Simulation summary

formula; system; method; remark; result
Al(C2H5) adsorbed on Al-terminated Al3Ti(110); -; RPBE//rev-vdW-DF2; the same calculation in rev-vdW-DF2 missed its lab check; formation energy (against Al(s), CH4(g) and H2(g)) 1.18 eV
substitutional N at the O site in low-density amorphous InGaZnO4 (ρ = 5.24 g/cm³); at an O site originally bonded to Ga at 1.87 Å, In at 2.11 Å, In at 2.15 Å, Fermi level at the conduction band minimum, against ½N2 and ½O2; DD-PBE0; "a learned potential made the glass; not checked against measurements, and a related check on crystals missed; one site in one model"; "formation energy (charge +1) 6.18 eV; formation energy (charge -1) 2.78 eV"
CCOH(ads) on Ir(211); -; RPBE//rev-vdW-DF2; the same calculation in rev-vdW-DF2 missed its lab check; formation energy (against CH4(g), H2O(g) and H2(g)) 2.95 eV
adsorbed cyclo[C(C(CH)(CH3))CHCHC(CH3)CHCH] on the Ru(0001) surface; -; r²SCAN+rVV10//rev-vdW-DF2; the same calculation in rev-vdW-DF2 missed its lab check; formation energy (against CH4(g) and H2(g)) 7.24 eV
cyclo[CH(Si)CHCHCHCH] adsorbed on Ru/Si-terminated CsCl-type RuSi(110); -; optB88-vdW//rev-vdW-DF2; "the same calculation in rev-vdW-DF2 missed its lab check; some starts fell apart, so it may be short-lived"; formation energy (against SiH4(g), CH4(g) and H2(g)) 4.94 eV
CNC(CH2)NC adsorbed on the Co/Si-terminated CoSi(100) surface; -; RPBE//rev-vdW-DF2; the same calculation in rev-vdW-DF2 missed its lab check; formation energy (against CH4(g), NH3(g) and H2(g)) 7.94 eV
Al(CH3)3Cl(ads) on W(110); -; RPBE//rev-vdW-DF2; "the same calculation in rev-vdW-DF2 missed its lab check; a bond is so stretched that an adsorbate may be little more than its pieces; some starts fell apart, so it may be short-lived"; formation energy (against Al(s), CH4(g), HCl(g) and H2(g)) -0.06 eV
N(CH3)2(ads) on Mo3Si(110) with Si termination; -; rev-vdW-DF2; this method missed its lab check; formation energy (against CH4(g), NH3(g) and H2(g)) 0.97 eV
interstitial H near the interface of SiO2 on the polar faces of 4H-SiC (model 3); 5.0 Å into the 4H-SiC from interface 1, the Si face, (0001), of 4H-SiC against SiO2, bonded to 1 C + 1 Si at charge +1, bonded to 4 Si at charge -1, Fermi level at the VBM of 4H-SiC, against H2 molecules; DFT (r2SCAN); "one site in one model; not checked against measurements"; "formation energy (charge +1) 0.88 eV; formation energy (charge 0) 3.00 eV"
Al(CH3)Cl adsorbed on the Al/Ir-terminated IrAl(110) surface; -; RPBE//rev-vdW-DF2; the same calculation in rev-vdW-DF2 missed its lab check; formation energy (against Al(s), CH4(g), HCl(g) and H2(g)) -1.74 eV
Cl-precovered Rh(111) (6.0 Cl per nm²) with adsorbed SiH3SiH2; 1.01 nm² cell; RPBE//rev-vdW-DF2; "the same calculation in rev-vdW-DF2 missed its lab check on clean surfaces; a bond is so stretched that an adsorbate may be little more than its pieces; an adsorbed state may be short-lived"; formation energy (against SiH4(g) and H2(g)) -1.45 eV
near-interface V_N in a SiO2/Si3N4 stack; 5.8 Å into the amorphous Si3N4 from interface 1, at a site bonded to 3 Si, Fermi level at the VBM of amorphous Si3N4, against N2 molecules; hybrid DFT (HSE06); "one site in one model; includes a wider rearrangement of the stack; probably a metastable form; not checked against measurements"; formation energy (charge -2) 9.91 eV
interstitial O in amorphous In-Zn oxide (In:Zn = 1:1); at a site where it rests at charge 0 as a peroxide ion, with O bonded to Zn at 1.94 Å, In at 2.22 Å, Zn at 2.38 Å, and O bonded to Zn at 1.95 Å, In at 2.28 Å, Zn at 2.47 Å, Fermi level at the conduction band minimum, against ½O2; DFT (r2SCAN); "a learned potential made the glass; not checked against measurements, and a related check on crystals missed; a single hole may be bound too weakly; one site in one model"; formation energy (charge -1) 0.50 eV
oxygen interstitial defect in amorphous In-Ga-Zn oxide of metal composition In:Ga:Zn = 3:1:1; at a site where it rests at charge 0 as a peroxide ion, with O bonded to Zn at 1.97 Å, Ga at 2.04 Å, and O bonded to In at 2.09 Å, In at 2.19 Å, Fermi level at the conduction band minimum, against ½O2; DFT (r2SCAN); "a learned potential made the glass; not checked against measurements, and a related check on crystals missed; one site in one model"; "formation energy (charge 0) 0.57 eV; formation energy (charge -2) -0.02 eV"
F on O's site in amorphous Ga-Zn oxide (Ga:Zn = 1:2); at an O site originally bonded to Zn at 1.90 Å, Zn at 1.92 Å, Zn at 1.95 Å, Zn at 2.04 Å, Fermi level at the conduction band minimum, against ½F2 and ½O2; HSE06 (relaxed in HSE06); "a learned potential made the glass; not checked against measurements; one site in one model"; formation energy (charge +1) -0.59 eV
chlorine incorporated in place of oxygen in an amorphous oxide of In, Ga and Zn in the atomic ratio 1:1:4; at an O site originally bonded to Zn at 1.91 Å, Zn at 1.92 Å, In at 2.08 Å, Fermi level at the conduction band minimum, against ½Cl2 and ½O2; DD-PBE0; "a learned potential made the glass; not checked against measurements; one site in one model"; formation energy (charge +1) 1.22 eV
Mo(OH)F4 adsorbed on Mo(110); -; rev-vdW-DF2; this method missed its lab check; formation energy (against Mo(s), HF(g), H2O(g) and H2(g)) -4.85 eV
Al[CH3CH(CH2)CH3]3F adsorbate on the Al-terminated Al3Ta(110) slab; -; r²SCAN+rVV10//rev-vdW-DF2; the same calculation in rev-vdW-DF2 missed its lab check; formation energy (against Al(s), CH4(g), HF(g) and H2(g)) 5.13 eV
SiI2OC(CH3)(CHC(CH3)(O)) on CoSi2(111), Si termination; -; r²SCAN+rVV10//rev-vdW-DF2; the same calculation in rev-vdW-DF2 missed its lab check; formation energy (against CH4(g), H2O(g), SiH4(g), HI(g) and H2(g)) 1.44 eV
oxygen vacancy near the a-Al2O3/a-InGaZn4O7 interface; 0.1 Å into the amorphous Al2O3 from interface 1, at a site bonded to 2 Al + 2 Zn, Fermi level at the VBM of amorphous InGaZn4O7, against O2 molecules; HISS; "one site in one model; not checked against measurements"; formation energy (charge +1) 2.56 eV
chlorine incorporated in place of oxygen in an amorphous oxide of In, Ga and Zn in the atomic ratio 1:1:2; at an O site originally bonded to In at 2.04 Å, Zn at 2.07 Å, Zn at 2.10 Å, In at 2.17 Å, Fermi level at the conduction band minimum, against ½Cl2 and ½O2; HSE06 (relaxed in HSE06); "a learned potential made the glass; not checked against measurements; one site in one model; includes a lasting rearrangement of the glass"; "formation energy (charge +1) 0.86 eV; formation energy (charge -1) 1.58 eV"
BC(ads) on RuAl(100) with Al termination; -; r²SCAN+rVV10//rev-vdW-DF2; the same calculation in rev-vdW-DF2 missed its lab check; formation energy (against BH3(g), CH4(g) and H2(g)) 2.07 eV
SiHOH on Si-terminated hexagonal MoSi2(10-11); -; RPBE//rev-vdW-DF2; the same calculation in rev-vdW-DF2 missed its lab check; formation energy (against H2O(g), SiH4(g) and H2(g)) -1.06 eV
interstitial F in amorphous Ga-Zn oxide (Ga:Zn = 1:5); at a site where it rests at charge -1 as a fluoride ion, with F bonded to Zn at 2.03 Å, Zn at 2.05 Å, Fermi level at the conduction band minimum, against ½F2; HSE06 (relaxed in HSE06); "a learned potential made the glass; not checked against measurements; one site in one model"; formation energy (charge -1) -3.23 eV